When the (130) surface of Zr4GaN2 in Cmcm is calculated with r²SCAN, the surface energy is 1.68 J m⁻². We ran r²SCAN on the Mg4Ti5MoO16(11-2) surface in P1 (remark: may be polar) and found that its surface energy is 1.19 J m⁻². When the (11-23) surface of Sc3CrO6 in R-3 is calculated with r2SCAN+U (remark: may be polar), the surface energy is 1.61 J m⁻². We ran optB86b-vdW on the CuSbTe(100) surface in C2/m and found that its surface energy is 0.21 J m⁻². We ran r2SCAN+rVV10 on the Li2PbGeO4(001) surface in I-42m and found that its surface energy is 0.91 J m⁻². We ran RPBE on the IrIn3(111) surface in P42/mnm and found that its surface energy is 0.49 J m⁻². We ran r²SCAN on the Mg4ScAl3Cr4S16(10-2) surface in P2/m and found that its surface energy is 1.05 J m⁻². When the Sc2GaTe(20-21) surface in P63/mmc is calculated with LDA, the surface energy is 0.66 J m⁻².